DFT results

[HSE] alpha-Al2O3 (R-3c), N on O's site next to interstitial H, charge +1, spin 1/2, about C1 symmetry, nucleus: Al with 5 O at 1.78 to 1.99 Å and 1 N at 2.22 Å, 2.22 Å from the atom with the most spin (remark: the isotropic part lacks core polarization): smallest-magnitude principal value of the ²⁷Al hyperfine tensor = -12.4 MHz, principal ²⁷Al hyperfine coupling of second-largest magnitude = -19.8 MHz, largest-magnitude principal value of the ²⁷Al hyperfine tensor = -20.1 MHz